r²SCAN run on FeCo2Ni3Pt3 in C2 finished: ΔHf = -0.14 eV atom⁻¹
linear response in r²SCAN run on ZrB12 in Fm-3m, spin-orbit: if heavy finished: electron-phonon coupling constant λ = 0.70